1. gas-phase reaction Cu(nacnac)(CNMe) → Cu(nacnac) + CNMe, CNMe: methyl isocyanide, nacnac: N,N'-dimethyl-2,4-pentanediiminato: CCSD(T)//PBE0-D3(BJ) DH_298 (bond dissociation enthalpy) 138.2 kJ mol⁻¹
2. aqueous equilibrium HCl ⇌ Cl⁻ + H⁺: LC-ωPBE-D3(BJ)/SMD//B3LYP-D4 with no outer waters and a literature proton hydration energy (remark: the same calculation in ωB97M-V/SMD missed its lab check; the method's mean absolute error on like measurements is 3.8 log units) acidity constant pK_a at 25 °C 1.5
3. the reaction SiH3* → SiH2* + H* on Si-terminated C54-TiSi2(111): optB88-vdW//rev-vdW-DF2 (remark: not checked against measurements) ΔrE for separately adsorbed species -0.15 eV
4. amorphous In-Ga-Zn-O (In:Ga:Zn = 2:1:2), O atom (neighbours Ga at 1.80 Å (which has 4 O), Zn at 1.91 Å (4 O), Zn at 1.94 Å (4 O); 3.54 Å from the defect) at an O vacancy (charge +2; the missing O was bonded to 1 In and 3 Zn; nearest metals Zn at 1.8 Å, Zn at 2.7 Å, In at 3.1 Å, Zn at 3.5 Å and Ga at 3.6 Å): HSE06 ΔSCF on r2SCAN geometries (remark: not checked against measurements; a learned potential made the glass; includes a lasting rearrangement of the glass; without the cell's charged background, about 0.2 eV higher per unit of positive charge) O 1s binding energy relative to the average for oxygen in the defect-free film -0.11 eV
5. non-crystalline In-Zn oxide of metal composition In:Zn = 1:2, 13 non-hydroxyl O atoms (those within 4 Å of the defect) at interstitial H (charge +1; as a hydroxyl; nearest metals Zn at 2.5 Å, Zn at 2.6 Å, In at 2.6 Å, In at 2.6 Å and Zn at 2.8 Å): r²SCAN (remark: not checked against measurements; a learned potential made the glass; without the cell's charged background, about 0.2 eV higher per unit of positive charge) mean O 1s ΔBE (initial state, same atoms, defective minus defect-free) 0.12 eV
6. α-cristobalite SiO2(101) with 4.9 Si-CH3 per nm², etch step (*O)3Si(CH3) + HF(g) → (*O)3SiF + CH4(g) (HF replacing CH3), 1.63 nm² cell: rev-vdW-DF2//r2SCAN+rVV10 (remark: not checked against measurements) E_ads before reaction (negative = bound) -0.43 eV, reaction energy at infinite separation of both reactants and products -1.55 eV, ΔE_rxn (separated reactants → adsorbed products, before desorption) -1.61 eV, desorption energy of the volatile product 0.06 eV
7. non-crystalline In-Zn oxide of metal composition In:Zn = 1:3, Zn atom (bonded to 4 O; 2.43 Å from the defect) at an O vacancy holding two H (charge +2; as one H on metal and a hydroxyl; the missing O was bonded to 3 In and 1 Zn; nearest metals Zn at 2.1 Å, In at 2.1 Å, In at 2.2 Å, In at 2.7 Å and Zn at 2.8 Å): r²SCAN (remark: such values missed their lab check; a learned potential made the glass) ⁶⁷Zn quadrupole coupling constant (C_Q) 31.2 MHz, asymmetry parameter of the nuclear quadrupole interaction 0.65
8. MgO (space group Fm-3m), B on Mg's site, neutral, 1 unpaired electron, B relaxed off the site, 1e20 defects/cm³: r2SCAN + T-matrix and Boltzmann transport (remark: this method missed its lab check; leaves out scattering by the defect's spin or reorientation) lattice thermal conductivity at 300 K with defect scattering from the mass difference only 51.4 W/(m·K), κ_lat at 300 K with the defect modeled as a pure force-constant perturbation 39.5 W/(m·K)
9. t-HfO2 (100) slab in vacuum (P42/nmc, 4 cation layers), indexed on a 3.6 × 3.6 × 5.2 Å cell, bare: HSE06 on r2SCAN+rVV10 geometries (remark: not checked against measurements; the film left that phase as it relaxed, and what it became depends on the search; the k-mesh can miss a band edge) E_vac − E_VBM averaged over both surfaces 6.77 eV, electron affinity χ (two-surface average) 1.47 eV, calculated VBM–CBM gap (counting any surface states) 5.29 eV
10. WSi2 (space group I4/mmm), interstitial F: LAK + defect scattering theory (remark: not checked against measurements; only the initial slope, as a whole at.% may add far less; may not be converged with the cell's size) direction-averaged residual resistivity per atomic percent in the dilute limit 17.6 μΩ cm per at.%
11. silicon oxycarbide (amorphous, 9 at% C, 0 at% H, model formula Si42C10O64), reaction Si-O + HF → Si-F + H-O of one molecule with one Si-O bond, at one 1.6 Å bond picked as typical, with the attacked Si bonded to 3 O and 1 C, and the leaving O to 2 Si at an angle of 131° to the bond, with the molecule beside it, before it reacts: r2SCAN+rVV10 (remark: the glass is a bond-switching model) atoms-in-molecules (AIM) charge on the Si undergoing attack 3.14 e, net Bader charge on the departing O -1.63 e, Bader charge of the fluorine from the molecule -0.77 e, Bader charge of the transferred hydrogen 0.74 e
12. the reaction W(CH3)Cl5* + H* → WCl5* + CH4* on W(110): harmonic transition-state theory on RPBE//rev-vdW-DF2 (remark: the path may rise further; the barrier may be far too high, as the path may not begin at the reactant's lowest pose; only an estimate, as no saddle converged) base-10 logarithm of the per-site forward rate constant in s⁻¹ at 200 °C and unit coverages 13.0, base-10 logarithm of the per-site forward rate constant in s⁻¹ at 300 °C and unit coverages 13.1, base-10 logarithm of the per-site forward rate constant in s⁻¹ at 400 °C and unit coverages 13.1, log10(k_rev/s⁻¹) at 300 °C, per site at unit coverages -12.2